Computed values

Cs2NaBr3(11-20) slab (P-3m1, #164), 4.7 Å film by PBE (remark: doubtful: it includes the strain energy of another functional's geometry) -> surface energy σ 0.11 J/m²
carobbiite (KF), (1 1 0) face, 9.4 Å film by PBEsol -> surface energy σ 0.43 J/m²
α-Pt2Si(1 0 1) slab, 9.8 Å film by WC (remark: doubtful: it includes the strain energy of another functional's geometry) -> surface energy σ 1.49 J/m²
LuS(10-10) slab (P6_3/mmc, #194), 18.8 Å film by BLYP (remark: doubtful: it includes the strain energy of another functional's geometry) -> surface energy σ 0.62 J/m²
4H-ZnS(11-20) slab (P6_3mc, #186), 5.7 Å film by r2SCAN (remark: doubtful: it includes the strain energy of another functional's geometry) -> surface energy σ 0.56 J/m²
Ta2MoCN2 (Amm2), (010) surface, 9.1 Å film by SevenNet-l3i5 (machine-learned potential) -> surface energy σ 2.58 J/m²
ordered Mg0.5Zn0.5Se(10-10) slab (P6_3mc, #186), 7.2 Å film by CHGNet 0.3.0 (machine-learned potential) -> surface energy σ 0.34 J/m²
Cd2Hg3Se2Te3(0 1 0) slab (Cm, #8), 9.2 Å film by PBE+D4 (remark: doubtful: it includes the strain energy of another functional's geometry) -> surface energy σ 0.30 J/m²
HfO2(1 0 0) slab (P4_2/nmc, #137), 19.5 Å film by PBE (remark: doubtful: it includes the strain energy of another functional's geometry) -> surface energy σ 1.25 J/m²
ScGaN2 (R-3m), (10-10) surface, 4.5 Å film by LDA (remark: doubtful: it includes the strain energy of another functional's geometry) -> surface energy σ 2.53 J/m²
Cs2TlFeF6(1 1 0) slab (Fm-3m, #225), 6.6 Å film by PBE -> surface energy σ 0.16 J/m²
bct Sn(1 0 0) slab (I4/mmm, #139), 11.9 Å film by PET-OMAD-S (machine-learned potential) (remark: doubtful) -> surface energy σ 0.52 J/m² [experimental value: Sn (I41/amd): mean surface energy 0.673 J/m² (at melting point, in vacuum, zero creep)]
corundum-type In2O3(0001) slab, 9.7 Å film by PET-OMat-S (machine-learned potential) -> surface energy σ 1.05 J/m²
Ir2Se3(0 1 0) slab (Pbcn, #60), 6.3 Å film by LAK (remark: doubtful: it includes the strain energy of another functional's geometry) -> surface energy σ 0.88 J/m²
NaBiF4(11-20) slab (R-3m, #166), 8.2 Å film by SevenNet-0 (machine-learned potential) -> surface energy σ 0.25 J/m²
ordered Sn0.5Ge0.5(10-10) slab (P6_3/mmc, #194), 10.0 Å film by PBEsol -> surface energy σ 0.40 J/m²
AgCuAl3(11-20) slab (P3m1, #156), 8.4 Å film by PBE+D3(BJ) -> surface energy σ 1.24 J/m²
antifluorite Mg2Pb(1 1 1) slab, 8.0 Å film by PBE -> surface energy σ 0.38 J/m²
InBP2(11-20) slab (R3m, #160), 3.7 Å film by PBEsol (remark: doubtful: it includes the strain energy of another functional's geometry) -> surface energy σ 0.24 J/m²
Hf2CoCuGe2(11-20) slab (R3m, #160), 6.2 Å film by PET-OMat-S (machine-learned potential) -> surface energy σ 1.83 J/m²
BaSnO2(0 1 0) slab (P2_1/c, #14), 10.9 Å film by PBEsol -> surface energy σ 0.28 J/m²
heazlewoodite (Ni3S2), (0001) face, 7.0 Å film by r2SCAN+rVV10 (remark: doubtful: it includes the strain energy of another functional's geometry) -> surface energy σ 1.68 J/m²
RuAl2N3(0 1 0) slab (Pmmn, #59), 4.2 Å film by PBEsol -> surface energy σ 1.41 J/m²
ZnAl(11-20) slab (R-3m, #166), 8.6 Å film by SevenNet-l3i5 (machine-learned potential) -> surface energy σ 0.76 J/m²